{"formula": "otherwise bare NiSi(010) slab (Pnma, with b the smallest lattice parameter) carrying 21.3 O adatoms per nm²", "case": "1.13 nm² cell", "xc": "r2SCAN+rVV10", "remark": "a rebuilt layer, which a real surface needn't reach; from a provisional projection; the starting surface has a lower form", "mean O-Si ICOHP (added O bonded to 2 Si, with at least one of those over 0.6 Å above it) [eV]": -8.59, "mean O-Si bond order ICOBI (added O bonded to 2 Si, with at least one of those over 0.6 Å above it)": 0.73}
{"formula": "a-In–Ga–Zn–O with cation ratio In:Ga:Zn = 3:2:1", "case": "O atom (neighbours In at 2.02 Å (which has 4 O), In at 2.09 Å (5 O), In at 2.16 Å (5 O); 2.61 Å from the defect) at an O vacancy (charge 0; the missing O was bonded to 1 In, 1 Ga and 1 Zn; nearest metals Zn at 1.6 Å, Ga at 1.6 Å, In at 2.2 Å, Ga at 3.2 Å and Ga at 3.7 Å), 1 eV broadening, energy scale calibrated to ZnO's measured peak", "xc": "LAK with a full core hole on r2SCAN geometries", "remark": "not checked against measurements; a learned potential made the glass", "peak cross-section of the O K-edge absorption (1st of 3 peaks) [Mb]": 0.73, "peak cross-section of the O K-edge absorption (2nd of 3 peaks) [Mb]": 0.73, "peak cross-section of the O K-edge absorption (3rd of 3 peaks) [Mb]": 0.67}
{"formula": "cubic scandia", "sg": "Ia-3, no. 206", "case": "(Mg_Sc + V_O) complex, charge -1, on the Sc site with 6 O at 2.12 Å, atom: O with 3 Sc at 2.05 to 2.13 Å and 1 Mg at 2.13 Å, 2.1 Å from the defect", "xc": "PBEsol ΔSCF on r2SCAN geometries", "remark": "such values missed their lab check", "core-level O 1s binding-energy shift (relative to the perfect crystal) [eV]": -0.51}
{"formula": "Sn–O bond cleavage in the tin silicate cluster model SnF3–OSi(OH)3 by HF with H3O⁺ in aqueous solution", "case": "3 further explicit waters, etchant at 1 mol/L, its parts already together, a path on which the metal first binds the new group", "xc": "LC-ωPBE-D3(BJ)/SMD//B3LYP-D4", "remark": "this method missed its lab check; includes the metal's uptake of water; the metal may hold too few waters; forms with a further bridge, which can be much lower, were left out", "Gibbs energy of the reactant complex relative to the separated reactants (25 °C) [kJ/mol]": -76.2, "Gibbs energy of the first transition state relative to the separated reactants (Sn-F forms and H transfer, 25 °C) [kJ/mol]": -36.1, "Gibbs energy of the first intermediate relative to the separated reactants (with the bond whole and a new group other than water on the metal, 25 °C) [kJ/mol]": -95.8, "Gibbs energy of the second intermediate relative to the separated reactants (with the bond whole and a new group other than water on the metal, 25 °C) [kJ/mol]": -89.1, "Gibbs energy of the third transition state relative to the separated reactants (Sn-O breaks, 25 °C) [kJ/mol]": -56.9, "Gibbs energy of the product complex relative to the separated reactants (25 °C) [kJ/mol]": -101.3}
{"formula": "the aqueous cleavage of the Si-N bond of Si(NH2)2(OH)-NHSiH3 (a cluster model of silicon nitride) by water", "case": "2 further explicit waters, in pure water, associative path", "xc": "LC-ωPBE-D3(BJ)/SMD//B3LYP-D4", "remark": "this method missed its lab check; in ωB97M-V/SMD it lies below a neighboring minimum, so is no barrier from that side", "Gibbs energy of the third transition state relative to the separated reactants (H transfer, 25 °C) [kJ/mol]": 28.8}
{"formula": "Si3N4 on the polar faces of Al0.25Ga0.75N", "case": "Si atom (bonded to 4 N at 1.66 to 1.86 Å; 3.1 Å from the defect's centre; 3.2 Å into the amorphous Si3N4 from the interface at the metal face (0001) of Al0.25Ga0.75N) at an N vacancy (charge +3; 5.3 Å into the amorphous Si3N4 from the interface at the N face (000-1) of Al0.25Ga0.75N) in a stack", "xc": "HSE06 ΔSCF", "remark": "atoms' shifts narrowly missed their lab check; one small model of the interface; includes a wider rearrangement of the stack; atoms move off their sites; the frozen core made Si's shifts 12% too large in test molecules", "core-level Si 2p binding-energy shift (relative to the same atom without the defect) [eV]": 1.31}
{"formula": "amorphous In-Ga-Zn oxide (In:Ga:Zn = 2:3:1)", "case": "O atom (bonded to 2 Ga and 1 Zn; 3.91 Å from the defect) at interstitial H (charge -1; as H on metal; nearest metals Ga at 1.6 Å, Ga at 2.3 Å, Ga at 2.5 Å, Ga at 2.7 Å and Ga at 3.0 Å)", "xc": "r²SCAN", "remark": "not checked against measurements; a learned potential made the glass; usually not the lowest form at this charge; without the cell's charged background, about 0.2 eV higher per unit of positive charge; with the core hole its sign may differ", "initial-state O 1s binding-energy shift (relative to its element's mean in the defect-free film) [eV]": 0.44, "initial-state O 1s binding-energy shift (relative to the same atom without the defect) [eV]": -0.06}
{"formula": "(001) facet of monoclinic-phase HfO2, fluorinated to 7.6 bridging F per nm²", "case": "F atom (bonded to C; one of 3 alike) of intact adsorbed CF4, coverage 0.95 per nm²", "xc": "r2SCAN ΔSCF on r2SCAN+rVV10 geometries", "remark": "not checked against measurements; one of several forms of this termination; the surface is metastable, as it has a lower form", "core-level F 1s binding-energy shift (relative to F bonded to C in gaseous CF4) [eV]": -0.26, "initial-state part of the F 1s shift (relative to F bonded to C in gaseous CF4) [eV]": 0.80, "final-state (screening) part of the F 1s shift (relative to F bonded to C in gaseous CF4) [eV]": -1.06}
{"formula": "reaction Al(CH3)2Cl* → Al(CH3)Cl* + CH3* on Al-terminated θ-CuAl2(001) precovered with 2.2 Me-amd per nm²", "case": "1.83 nm² cell, Me-amd: N,N'-dimethylacetamidinate", "xc": "RPBE//rev-vdW-DF2", "remark": "the layer rearranges into a lower form than its reference; the layer has a lower arrangement that the search missed; the barrier may be too high, as the path starts above the reactants' lowest state; counts from the reactant's rearranged layer; the top may be too high, as its layer is in a higher form than the reactant's", "activation barrier from the adsorbed reactant [eV]": 1.28}
{"formula": "MgO (magnesium oxide)", "sg": "Fm-3m, no. 225", "case": "(Al_Mg + H_i) complex, charge +1, spin 1/2, about Cs symmetry, nucleus: O with 1 H at 1.97 Å and 6 Mg at 2.06 to 2.18 Å, 1.97 Å from the atom with the most spin", "xc": "HSE", "remark": "this charge is never the stable one", "principal ¹⁷O hyperfine value (smallest in size) [MHz]": -52.0, "principal ¹⁷O hyperfine value (middle in size) [MHz]": -52.0, "principal ¹⁷O hyperfine value (largest in size) [MHz]": -102, "core-polarization part of the isotropic ¹⁷O hyperfine coupling [MHz]": 13.0}
{"formula": "A-type lanthana", "case": "(Y_La + Y_La) complex, charge +1, spin 1/2, about Cs symmetry, nucleus: La with 7 O at 2.37 to 2.71 Å, 4.34 Å from the atom with the most spin", "xc": "r2SCAN on HSE06 geometries", "remark": "the isotropic part lacks core polarization", "isotropic ¹³⁹La hyperfine coupling a [MHz]": 10.9, "axial ¹³⁹La hyperfine coupling b (A∥ = a + 2b) [MHz]": 6.45}
{"formula": "Au (gold)", "sg": "Fm-3m, no. 225", "case": "C_i center, most stable site, C next to 4 Au", "xc": "r²SCAN", "shortest C-Au distance [Å]": 2.03, "distance of C from the nearest ideal Au site [Å]": 1.78}